formula	symmetry	system	method	result
tetragonal ordered Hf₀.₈Zr₀.₂C	I4/mmm	-	DFT (PBE)	lowest optical phonon at the zone centre (negative if imaginary) 92.70 cm⁻¹
Ge5Si3C2	R3m	-1.5% biaxial strain in the (0001) plane	DFT (PBEsol)	volume 16.9 Å³/atom